compound	system	theory	remark	ΔE_rxn per molecule (vs uncoated surface + gas, negative if favourable) [eV]	areal reaction energy ΔE/A (uncoated surface and gas as reference, ΔE < 0 favorable) [eV/nm²]
(100) face of bare copper	ordered monolayer of the thiol C12H26S (R-SH → RS* + ½ H2, R = dodecyl), 5.26 molecules per nm², 2 per cell	rev-vdW-DF2	not checked against measurements; without the metal adatoms that real thiolates bind	-2.33	-12.2